AlBNP (P-6m2) was studied in r2SCAN+rVV10, where its calculated band-gap energy equals 0.53 eV.